Calculated properties

Formula & Space group & System & Method & Change in relaxation volume upon pair formation [Å³] & Greatest distance moved by a host atom [Å] & Partial charge on molybdenum from Bader analysis [e] & Minimum Mo-Cu distance [Å] & off-centre shift of molybdenum relative to its lattice site [Å] & Partial charge on oxygen from Bader analysis [e] \\
\hline
cubic Cu & No. 225 & Mo_Cu-O_i pair, 108-site supercell, 4.12 Å apart, sharing 1 host neighbour, O beside 6 Cu & r2SCAN & 0.1 & 0.22 & 0.56 & 2.51 & 0.05 & -1.15 \\